r2SCAN run on half-Heusler MgCuSb [F-43m] finished: ρ_calc = 5.88 g/cm³, energy above the lowest-energy combination of other phases = -50 meV atom⁻¹, E_coh = 3.05 eV atom⁻¹, electronic density of states at the Fermi level N(EF) = 0.11 per eV per atom
r2SCAN+rVV10 run on SrCaS2 (strontium calcium sulfide) [P4/nmm] finished: ρ_calc = 3.17 g/cm³, E_coh = 5.04 eV atom⁻¹
PBE run on CaSb2O6 [P42/mnm] finished: ρ_calc = 5.42 g/cm³, E_coh = 4.62 eV atom⁻¹
r2SCAN run on intermetallic CaAu2 [Imma] finished: ρ_calc = 10.73 g/cm³, E_coh = 3.74 eV atom⁻¹, electronic density of states at the Fermi level N(EF) = 0.30 per eV per atom
r2SCAN+rVV10 run on LiMgAs [F-43m] finished: ρ_calc = 3.03 g/cm³, energy above the lowest-energy combination of other phases = -90 meV atom⁻¹, E_coh = 3.05 eV atom⁻¹
r2SCAN+U run on MnUO4 (manganese uranium oxide) [Cmmm] finished: ρ_calc = 7.54 g/cm³, energy above the lowest-energy combination of other phases = -19 meV atom⁻¹ [expt.: MnUO4 (Imma): density = 7.54 g/cm³ (X-ray density)]
r2SCAN run on Ni2O7Cl [P-3] finished: ρ_calc = 3.21 g/cm³, energy above the lowest-energy combination of other phases = 109 meV atom⁻¹, E_coh = 3.52 eV atom⁻¹
PBE run on Y2CoAlO6 (yttrium cobalt aluminum oxide) [P2_1/c] finished: ρ_calc = 5.71 g/cm³, energy above the lowest-energy combination of other phases = 36 meV atom⁻¹, E_coh = 6.34 eV atom⁻¹
r2SCAN run on InAlSnCl6 (indium aluminum tin chloride) [Pna2_1] finished: ρ_calc = 2.86 g/cm³, energy above the lowest-energy combination of other phases = 42 meV atom⁻¹, E_coh = 3.28 eV atom⁻¹
r2SCAN run on LiAlC2N4 [C2/c] finished: ρ_calc = 2.40 g/cm³, energy above the lowest-energy combination of other phases = 16 meV atom⁻¹, E_coh = 5.58 eV atom⁻¹
r2SCAN run on Rh4La2As3P [P-4m2] finished: ρ_calc = 8.61 g/cm³, energy above the lowest-energy combination of other phases = 43 meV atom⁻¹, E_coh = 5.27 eV atom⁻¹, electronic density of states at the Fermi level N(EF) = 0.55 per eV per atom
r2SCAN+D4 run on N3S4Br [P21/m] finished: ρ_calc = 2.41 g/cm³, energy above the lowest-energy combination of other phases = 421 meV atom⁻¹